{"compound": "hydroxylated m-HfO2(-111) (2.3 terminal OH/nm², 2.3 bridging OH/nm²)", "system": "reaction Mo(CO)6 → Mo(CO)5* + CO, surface cell area 1.31 nm²", "method": "ωB97M-V//r2SCAN+rVV10", "remark": "not checked against measurements", "ΔE, separated reactants → adsorbed products [eV]": -0.77, "ΔE, separated reactants → separated products [eV]": -0.18, "desorption energy of the gaseous by-product [eV]": 0.59}